{"formula": "cubic InP(110) with a chalcopyrite CuAlTe2(110) overlayer", "xc": "r²SCAN+rVV10 with HSE06 band edges", "valence offset (film less substrate) [eV]": 0.415, "conduction offset (film less substrate) [eV]": 1.14}
{"formula": "BP(110) with a Zr overlayer", "xc": "r²SCAN with HSE06 band edges", "remark": "this method failed a lab check: a barrier's change between two contacts on one III–V crystal; this method failed a lab check: a barrier's change between two nitrides or other such compounds on Si or Ge", "electron barrier [eV]": 1.05, "hole barrier [eV]": 0.898}
{"formula": "tetragonal ZrS(001) grown on rhombohedral KYS2(10-14)", "xc": "r²SCAN+rVV10", "remark": "this method failed a lab check: work of separation", "work of separation [J/m²]": 0.480}
{"formula": "cubic CdS(100) with a tetragonal FePt(001) overlayer", "xc": "r²SCAN+rVV10 with HSE06 band edges", "remark": "this method failed a lab check: a barrier's change between two metals on one substrate", "electron barrier [eV]": 0.655, "hole barrier [eV]": 1.45}
{"formula": "wurtzite-derived CdGeN2", "xc": "r2SCAN", "formation energy [eV per atom]": -0.11}
{"formula": "MAX-phase Ti2GaN(0001) grown on cubic Fe(111)", "xc": "r²SCAN+rVV10", "work of separation [J/m²]": 4.28, "shortest distance across [Å]": 2.24, "contact potential [eV]": 1.05}
{"formula": "cubic LiBr(100) grown on rhombohedral NaLuS2(10-14)", "xc": "r²SCAN+rVV10", "work of separation [J/m²]": 0.782, "shortest distance across [Å]": 2.51, "interface dipole [eV]": 0.155}
{"formula": "polar orthorhombic hafnia-structured ZrO2(110) covered by Cu(001)", "xc": "r²SCAN+rVV10", "remark": "this method failed a lab check: a work of adhesion's change between two substrates", "work of separation [J/m²]": 1.51, "work of adhesion (at most twice the metal's surface energy) [J/m²]": 1.51, "contact angle [degrees]": 105, "measured": "Cu on ZrO2: work of adhesion 0.65 J/m² (liquid metal)"}
{"formula": "Pca21 CoAsS(120) on R3m BaTiO3(11-20)", "xc": "r²SCAN+rVV10 with HSE06 band edges", "valence offset (film less substrate) [eV]": 2.03, "conduction offset (film less substrate) [eV]": 0.147}
{"formula": "cubic BaSnO3(110) with a tetragonal Zn3P2(100) overlayer, fit 2", "xc": "r²SCAN+rVV10 with HSE06 band edges", "valence offset (film less substrate) [eV]": 2.97, "conduction offset (film less substrate) [eV]": 1.56}
{"formula": "tetragonal AlInP2(001) [zincblende (100)] with a tetragonal FeNi(001) overlayer", "xc": "r²SCAN+rVV10 with HSE06 band edges", "remark": "this method failed a lab check: a barrier's change between two metals on one substrate", "electron barrier [eV]": 1.05, "hole barrier [eV]": 1.14}
{"formula": "orthorhombic YCuS2(101) with an orthorhombic MoO3(100) overlayer", "xc": "r²SCAN+rVV10 with HSE06 band edges", "valence offset (film less substrate) [eV]": -2.56, "conduction offset (film less substrate) [eV]": -2.00}
{"formula": "orthorhombic CaTiO3(010) with a tetragonal Sr3Ti2O7(001) overlayer", "xc": "r²SCAN+rVV10 with HSE06 band edges", "valence offset (film less substrate) [eV]": 0.113, "conduction offset (film less substrate) [eV]": -0.361}
{"formula": "PbO/ZnPS3 heterobilayer", "xc": "HSE06 with r²SCAN's spin-orbit shift", "computed lower sheet's gap [eV]": 3.43, "computed upper sheet's gap [eV]": 3.56}
{"formula": "ordered In0.5Ga1.5O3", "sg": "P-1, #2", "xc": "r2SCAN", "shear modulus [GPa]": 70, "Young's modulus [GPa]": 184}
{"formula": "Fm-3m Ag(110) on Fm-3m Rb2O(110), fit 3", "xc": "r²SCAN+rVV10", "remark": "this method failed a lab check: work of separation", "work of separation [J/m²]": 0.880}